Calculated properties

Within DFT (LDA), a (001) film of GdN (about 12 Å thick, with Y for the outermost Gd) is found to have a largest spin moment on one atom of 6.808 μB.